DFT results

compound	space group	case	theory	remark	result
tetragonal La5SbBi4	I4/m	-	PET-MAD-S 1.6 (machine-learned potential)	-	volume 36.5 Å³/atom
Mg2HgZnS4	I-42m	-	PET-OMat-S+D3(BJ) (machine-learned potential)	without LO-TO splitting	top optical phonon 356 cm-1
Nb6CoRh	Pm-3	-	DFT (PBEsol)	-	density of states within about 0.2 eV of the Fermi level 0.848 states/eV per atom
trigonal PbZn7O8	P3m1	-	r2SCAN meta-GGA	-	volume 12.8 Å³/atom
LiLa2O3H	Immm	+4.5% shear strain between [100] and [010]	HSE06+BSE	doubtful	binding energy of the lowest direct exciton 0.410 eV; refractive index at 589 nm with excitons 2.256
cubic LaMn3O4	Pm-3n	-	PBEsol+DMFT	-	largest lasting moment of a d shell in the paramagnet 4.547 μB; largest instantaneous moment of a d shell 4.597 μB
rhombohedral SnS2	R-3m	biaxial ε_∥ = +1%, (10-10) plane	r²SCAN+D3(BJ)	-	strain normal to the (10-10) plane -0.339 %
trigonal MgAl2SnO6	P-3m1	external pressure of 4.5 GPa	SCAN+rVV10	-	median energy of the optical transitions 10.58 eV
monoclinic RuO4	C2/c	external pressure of 1.5 GPa	DFT-LDA	-	calculated band gap 2.17 eV
orthorhombic TiMnPdCd	Pmmm	+1.5% (010) biaxial strain, out-of-plane dimension fixed	PET-OMat-S (machine-learned potential)	doubtful: it relaxed to a cell whose proportions differ from the given one's by over 8%	energy relative to the unstrained cell 4.909 meV/atom; mean in-plane stress, positive in tension 3.245 GPa
tetragonal BeAg2GeS4	I-42m	-	vdW-DF3-opt2	-	mean electron mass 0.17 m_e
tetragonal CuCd2AlTe4	I-42m	-	r2SCAN meta-GGA	-	bulk modulus 47 GPa